compound & space group & method & FePt$_4$Ni$_3$–FePt$_4$Co$_3$ mixing energy (P$\bar{4}$m2 endmembers as reference) [meV atom⁻¹] \\
\hline
FePt4Co2Ni & P-4m2 & EAM (force field) & -0.867 \\